Computed values

1. cubic BAs (space group F-43m, cubic), Al(B) center, charge state 0, 1×10²⁰ defects per cm³: r2SCAN + T-matrix and Boltzmann transport (remark: this method missed its lab check) reduction of the lattice thermal conductivity at 300 K 87 %, added thermal resistivity at 300 K 4.5 m K/kW
2. reaction SbClBr2(g) + e⁻ → SbBr2⁺(g) + Cl⁻(g) + e⁻: ωB97M-V//ωB97X-D3(BJ) (remark: not checked against measurements) thermochemical threshold energy at 0 K 7.83 eV
3. gas-phase dissociative electron attachment e⁻ + Sn(OtBu)3 → Sn(OtBu)2⁻ + OtBu: B2GP-PLYP-D3(BJ)//ωB97X-D3(BJ) (remark: not checked against measurements) thermochemical threshold energy at 0 K 0.85 eV
4. diamond cubic Si (space group Fd-3m, cubic), nearest-neighbor H(i)–Ag(Si) pair, charge -1, spin 1/2, about Cs symmetry, nucleus: Si with 4 Si at 2.35 to 2.36 Å, 3.8 Å from the atom with the most spin, mean of 2 alike, the lower in axial coupling's size of 2 such: hybrid DFT (HSE06) (remark: not fully relaxed; the isotropic part lacks core polarization) isotropic ²⁹Si hyperfine coupling a -12.2 MHz, axial ²⁹Si hyperfine coupling b (A∥ = a + 2b) -2.00 MHz
5. InMe3 adsorbed on hydroxylated bixbyite In2O3(111), with 3.4 bridging OH per nm², coverage 0.56 per nm², intact: RPBE-D3//r2SCAN+rVV10 (remark: not checked against measurements; at best metastable, as a reacted form is lower in r2SCAN+rVV10) adsorption energy (negative if bound) -1.05 eV
6. an isolated pair of neutral Te and Ba atoms, lowest electronic state found, relative to the separate atoms: scalar-relativistic CCSD(T) (remark: not checked against measurements; less sure, as one determinant describes the pair poorly) interaction energy (0.9 Å apart) 521.8 eV
7. splitting of surface-bound Si2H6 into adsorbed SiH3SiH2 and one hydrogen adatom on the silicon-terminated (112) face of tetragonal MoSi2 precovered with 12.1 oxygen atoms per square nanometer, surface cell area 1.24 nm²: rev-vdW-DF2 (remark: the layer has a lower arrangement that the search missed; the surface itself rearranges; may include a further rebuilding of the surface) Si-H distance in the transition state (breaking bond) 2.06 Å, magnitude of the transition state's imaginary frequency (rigid slab) 1013 cm-1, net Bader charge on the adsorbate in the transition state -0.29 e, zero-point correction to the forward barrier -0.06 eV
8. oxidation of the Ge-Si bond in the SiGe cluster model Ge(OH)3-SiH3 by aqueous peracetic acid, 3 more waters included explicitly, 1 mol dm⁻³ etchant, oxidation proceeds stepwise: PBE0-D3(BJ)/SMD//B3LYP-D4 (remark: this method missed its lab check) Gibbs energy of the fourth transition state relative to the separated reactants (Ge-O forms, O-O breaks and H transfer, 25 °C) 36.9 kJ/mol, Gibbs energy of the product complex relative to the separated reactants (25 °C) -415.8 kJ/mol
9. zinc-blende InP (space group F-43m), Ca on In's site, charge -1, no free-carrier scattering, 1e20 defects/cm³: HSE06 (partly with r2SCAN force constants) + T-matrix and Boltzmann transport (remark: the same calculation in r2SCAN missed its lab check on dopants that give free carriers; the defect's scattering is probably a little low) lattice thermal conductivity at 200 K 33.7 W/(m K), lattice thermal conductivity at 400 K 19.7 W/(m K), lattice thermal conductivity at 600 K 14.0 W/(m K)
10. polar orthorhombic (Pca21) Hf0.5Zr0.5O2 with Ti on 6.25% of the cation sites, (111) film at +1% biaxial strain, one quasi-random Hf15Zr15Ti2O64 cell, lowest unconstrained path found for polarization reversal in 32 formula units: DFT (r2SCAN) (remark: not checked against measurements) switching barrier 44.4 meV per formula unit
11. an isolated pair of neutral Sn and Hf atoms, lowest electronic state found, relative to the separate atoms: scalar-relativistic Hartree-Fock (remark: not checked against measurements) interaction energy (0.9 Å apart) 435.9 eV, interaction energy (1 Å apart) 277.1 eV
12. the gas-phase dissociative ionization e⁻ + As(SiMe3)Cl2 → AsCl2⁺ + SiMe3 + 2 e⁻: r2SCAN-D4//ωB97X-D3(BJ) (remark: not checked against measurements) thermochemical threshold energy at 0 K 11.22 eV
13. substitutional fluorine impurity (F_O) in low-density (5.53 g cm⁻³) amorphous InGaZnO4, site-averaged (n = 3), defect anion environment 2 In + 1 Zn, E_F at the conduction band minimum, reference states ½F2 and ½O2: hybrid DFT (HSE06) (remark: a learned potential made the glass; not checked against measurements) formation energy (charge +1) -1.16 eV
14. gas-phase dissociative electron attachment e⁻ + AlMe3(OMe2) → AlMe2(OMe2)⁻ (as loosely held pieces) + CH3: r2SCAN-D4//ωB97X-D3(BJ) (remark: not checked against measurements) thermochemical threshold energy at 0 K 3.19 eV
15. solid Al(thf)Br3, molecular crystal, space group P21, an ordered model of a disordered crystal: r2SCAN-D4//rev-vdW-DF2 (remark: the same calculation in rev-vdW-DF2 missed its lab check on differences between like compounds; melting and decomposition are ignored; this method overstates metal-organics' vapor pressures, on average over tenfold) log10 of the vapor pressure in Pa (25 °C) -0.7, log10 of the vapor pressure in Pa (75 °C) 1.6, log10 of the vapor pressure in Pa (125 °C) 3.3, log10 of the vapor pressure in Pa (175 °C) 4.6, sublimation temperature at a vapor pressure of 1 Torr 362 K
16. beta-Si3N4, H(i) center, charge 0, spin 1/2, about C3h symmetry, nucleus: Si with 4 N at 1.73 to 1.74 Å, 3.96 Å from the atom with the most spin, mean of 6 alike: hybrid DFT (HSE06) (remark: this charge is never the stable one; the isotropic part lacks core polarization) isotropic ²⁹Si hyperfine coupling a 0.44 MHz, axial ²⁹Si hyperfine coupling b (A∥ = a + 2b) -0.21 MHz